## Cu$_3$Ag$_3$Al$_2$ (space group No. 189)
hybrid DFT (HSE06) results
density of states within about 0.2 eV of the Fermi level: 0.214 states/eV per atom

## ordered Zr$_{1.5}$Ti$_{1.5}$Te$_2$ (space group No. 38), uniaxial strain ∥ [100]: +1%
HSE06+D3(BJ) results
remark: doubtful
density of states within about 0.2 eV of the Fermi level: 0.299 states/eV per atom

## Ba2Cu3P (space group Pmm2), on the lattice of Ba2Pd3P
DFT (r2SCAN) results
density of states within about 0.2 eV of the Fermi level: 0.421 states/eV per atom
Drude plasma energy (mean over directions): 3.245 eV
resistivity times mean free path, ρλ (mean over directions): 23.71 10⁻¹⁶ Ω m²

## Sr$_2$PtCuAs$_2$ (space group No. 187)
SCAN results
density of states within about 0.2 eV of the Fermi level: 0.306 states/eV per atom

## ZrTiNi$_2$Ge$_4$ (space group No. 99), at 10 gigapascals
HSE12s results
density of states within about 0.2 eV of the Fermi level: 0.373 states/eV per atom

## AuCu2Sn (space group I-4m2)
mBEEF results
density of states within about 0.2 eV of the Fermi level: 0.254 states/eV per atom

## Ag$_2$In$_2$SnSb (space group No. 115)
hybrid DFT (HSE06) results
density of states within about 0.2 eV of the Fermi level: 0.369 states/eV per atom

## AgAl (space group Amm2)
DFT (PBEsol) results
density of states within about 0.2 eV of the Fermi level: 0.252 states/eV per atom

## ScTaAg$_8$ (space group No. 83)
r2SCAN+SOC results
density of states within about 0.2 eV of the Fermi level: 0.331 states/eV per atom

## Ti2Al (space group P63/mmc)
DFT (r2SCAN) results
density of states within about 0.2 eV of the Fermi level: 1.029 states/eV per atom

## MgTaIr2 (space group Fm-3m)
hybrid DFT (HSE06) results
density of states within about 0.2 eV of the Fermi level: 0.705 states/eV per atom
mean Fermi velocity: 4.385 10⁵ m/s

## In4LaY (space group F-43m)
rSCAN results
density of states within about 0.2 eV of the Fermi level: 0.497 states/eV per atom

## NbZr$_3$ (space group No. 25), using the HfZr$_3$ cell parameters
WC results
density of states within about 0.2 eV of the Fermi level: 1.554 states/eV per atom
mean Fermi velocity: 3.177 10⁵ m/s

## Nb$_2$V$_2$CN$_3$ (space group No. 156)
DFT (r2SCAN) results
density of states within about 0.2 eV of the Fermi level: 0.506 states/eV per atom

## ordered W$_{0.8}$Mo$_{0.2}$ (space group No. 12)
DFT (PBEsol) results
density of states within about 0.2 eV of the Fermi level: 0.485 states/eV per atom
Drude plasma energy (mean over directions): 7.757 eV
resistivity times mean free path, ρλ (mean over directions): 7.670 10⁻¹⁶ Ω m²

## Mo2GaC MAX phase (space group P63/mmc), -2% uniaxial strain along [1-100]
DFT (PBEsol) results
density of states within about 0.2 eV of the Fermi level: 0.540 states/eV per atom
energy relative to the unstrained cell: 3.712 meV/atom
uniaxial stress, positive in tension: -4.701 GPa

## AuSnSb (space group No. 156), at 6 gigapascals
DFT (LDA) results
density of states within about 0.2 eV of the Fermi level: 0.396 states/eV per atom
mean Fermi velocity: 11.95 10⁵ m/s

## CaCu$_2$P (space group No. 119)
TM results
density of states within about 0.2 eV of the Fermi level: 0.499 states/eV per atom
mean Fermi velocity: 3.887 10⁵ m/s

## Au$_2$SiSb (space group No. 166), using the Au$_2$GeSb cell parameters
DFT (PBEsol) results
density of states within about 0.2 eV of the Fermi level: 0.423 states/eV per atom
mean Fermi velocity: 10.22 10⁵ m/s
Drude plasma energy (mean over directions): 8.212 eV
Drude plasma energy (in the basal plane): 8.499 eV
Drude plasma energy (along c): 7.607 eV
resistivity times mean free path, ρλ (mean over directions): 8.557 10⁻¹⁶ Ω m²

## NbSi4C5 (space group P3m1)
r2SCAN+SOC results
density of states within about 0.2 eV of the Fermi level: 0.312 states/eV per atom

## La6LuScO2 (space group Fm-3m), +1% biaxial strain in the (001) plane
hybrid DFT (HSE06) results
density of states within about 0.2 eV of the Fermi level: 0.682 states/eV per atom
energy relative to the unstrained cell: 1.597 meV/atom
mean in-plane stress, positive in tension: 0.890 GPa

## Zr$_2$ReRh (space group No. 123), using the Zr$_2$FeRh cell parameters
PBEsol+SOC results
density of states within about 0.2 eV of the Fermi level: 0.311 states/eV per atom

## A15 Nb$_3$Sb, at 8 gigapascals
LDA (VWN) results
remark: doubtful
density of states within about 0.2 eV of the Fermi level: 0.577 states/eV per atom

## LaIrAs (space group No. 109), biaxially strained by -2% in the (100) plane
DFT (r2SCAN) results
density of states within about 0.2 eV of the Fermi level: 0.590 states/eV per atom
energy relative to the unstrained cell: 10.15 meV/atom
mean in-plane stress, positive in tension: -3.707 GPa

## MgLa$_4$Ga (space group No. 123)
AM05 results
remark: doubtful
density of states within about 0.2 eV of the Fermi level: 1.324 states/eV per atom

## LiPtGa (space group P63/mmc), on the lattice of ZrPtGa
DFT (PBEsol) results
density of states within about 0.2 eV of the Fermi level: 0.347 states/eV per atom

## YPd$_2$Al$_3$ (space group No. 191)
hybrid DFT (HSE06) results
density of states within about 0.2 eV of the Fermi level: 0.337 states/eV per atom

## Ga$_3$AlAs$_2$N$_2$ (space group No. 35)
WC results
density of states within about 0.2 eV of the Fermi level: 0.145 states/eV per atom

## C1 Mg1 Mo1 Ni2 (space group P4/mmm, tetragonal), constrained to the MgFeNi₂C lattice
DFT (PBEsol) results
density of states within about 0.2 eV of the Fermi level: 0.903 states/eV per atom
spin polarisation near the Fermi level: -6.78 %
largest spin moment on one atom: 0.290 μB

## SrRhGa (space group No. 129), (001) plane strained biaxially by +1.5%, remaining dimensions unchanged
hybrid DFT (HSE06) results
density of states within about 0.2 eV of the Fermi level: 0.152 states/eV per atom
energy relative to the unstrained cell: 5.168 meV/atom
mean in-plane stress, positive in tension: 2.325 GPa

## Hf$_2$ZrNbN$_4$ (space group No. 99)
hybrid DFT (HSE06) results
density of states within about 0.2 eV of the Fermi level: 0.322 states/eV per atom

## full-Heusler TiFe$_2$Sn, [001], [110] shear strain component = +1.8%
PBEsol+SOC results
density of states within about 0.2 eV of the Fermi level: 0.268 states/eV per atom
mean Fermi velocity: 1.520 10⁵ m/s